The band of the Hf-Cl stretch of Cl bonded to Hf (mixed with the motion of the slab's own bonds; the higher in wavenumber of 2 such; one mode per cell) at the reacting site after the step N-H* + HfCl4 → N-HfCl3* + HCl on dimerized Si(100)-(2×1) slab with one Si–NH2 and one Si–H bond per dimer (all Si–NH2 on the same side of the row) (1.2 nm² cell) was studied in r2SCAN+rVV10 (remark: the product may have lower forms), where its average interatomic distance in the bonds that stretch equals 2.326 Å and its longitudinal interatomic force constant (Cartesian IFC) of the bond equals 14.6 eV/Å². Within r2SCAN+rVV10, the band of the symmetric N-H stretch of weakly hydrogen-bonded NH2 bonded to Si (one mode per cell) at the reacting site after the step N-H* + HfCp(NMe2)3 → N-Hf(C5H5)(NMe2)2* + HNMe2 on β-Si3N4(0001) with 6.0 NH2 and 6.0 NH per nm² (1.5 nm² cell) (remark: the product may have lower forms) is found to have an average interatomic distance in the bonds that stretch of 1.012 Å, a longitudinal interatomic force constant (Cartesian IFC) of the bond of 41.7 eV/Å² and a length of the H···N hydrogen bond of 2.28 Å.